{"compound": "MnP-type tungsten phosphide", "space_group": "Pnma", "method": "DFT-LDA", "density of states within about 0.2 eV of the Fermi level [states/eV per atom]": 0.407}
{"compound": "cubic YPt2In", "space_group": "Fm-3m", "method": "GGA-PBEsol", "density of states within about 0.2 eV of the Fermi level [states/eV per atom]": 0.441, "mean Fermi velocity [10⁵ m/s]": 8.316, "shear modulus (Hill average) [GPa]": 24.79, "Young's modulus (Hill average) [GPa]": 70.23, "elastic constant C11 [GPa]": 155.9, "elastic constant C12 [GPa]": 131.6}
{"compound": "monoclinic Y4CNS2", "space_group": "P2/m", "method": "DFT-LDA", "density of states within about 0.2 eV of the Fermi level [states/eV per atom]": 0.206}
{"compound": "corundum vanadium sesquioxide", "space_group": "R-3c", "system": "+1% biaxial strain in the (11-20) plane", "method": "GGA-PBEsol", "density of states within about 0.2 eV of the Fermi level [states/eV per atom]": 0.305, "spin polarisation near the Fermi level [%]": 14.86, "largest spin moment on one atom [μB]": 0.869, "energy relative to the unstrained cell [meV/atom]": 2.450, "mean in-plane stress, positive in tension [GPa]": 4.151, "experiment": "unstrained V2O3 (R-3c): ordered moment 1.2 μB (for V)"}
{"compound": "ReFePd", "space_group": "P3m1", "method": "GGA-PBEsol", "remark": "not the ground state; doubtful", "density of states within about 0.2 eV of the Fermi level [states/eV per atom]": 0.967, "mean Fermi velocity [10⁵ m/s]": 3.823, "shear modulus (Hill average) [GPa]": 130.5, "Young's modulus (Hill average) [GPa]": 339.4, "elastic constant C11 [GPa]": 520.7, "elastic constant C12 [GPa]": 232.5}
{"compound": "trigonal BaLaAl2Ge2", "space_group": "P-3m1", "method": "r2SCAN+D3(BJ)", "density of states within about 0.2 eV of the Fermi level [states/eV per atom]": 0.399}
{"compound": "tetragonal NiAu3", "space_group": "P4/mmm", "system": "-1.5% biaxial strain in the (001) plane", "method": "GGA-PBEsol", "density of states within about 0.2 eV of the Fermi level [states/eV per atom]": 0.600, "mean Fermi velocity [10⁵ m/s]": 5.123, "energy relative to the unstrained cell [meV/atom]": 1.379, "mean in-plane stress, positive in tension [GPa]": -0.819}
{"compound": "TaN2F4", "space_group": "P-1", "method": "optB88-vdW", "density of states within about 0.2 eV of the Fermi level [states/eV per atom]": 0.690}
{"compound": "hexagonal Zr3IrAu2Zn3", "space_group": "P-62m", "method": "WC", "density of states within about 0.2 eV of the Fermi level [states/eV per atom]": 0.657}
{"compound": "hexagonal LiSnP", "space_group": "P63mc", "method": "optPBE-vdW", "density of states within about 0.2 eV of the Fermi level [states/eV per atom]": 0.260}
{"compound": "cubic chromium monocarbide", "space_group": "Fm-3m", "system": "+1.6% biaxial strain in the (110) plane, other dimensions held", "method": "HSE06 hybrid DFT", "density of states within about 0.2 eV of the Fermi level [states/eV per atom]": 0.136, "spin polarisation near the Fermi level [%]": 52.86, "largest spin moment on one atom [μB]": 2.279, "energy relative to the unstrained cell [meV/atom]": 5.384, "mean in-plane stress, positive in tension [GPa]": 6.865}
{"compound": "L12 Pt3Sn", "space_group": "Pm-3m", "method": "rev-vdW-DF2", "density of states within about 0.2 eV of the Fermi level [states/eV per atom]": 0.327, "mean Fermi velocity [10⁵ m/s]": 2.958}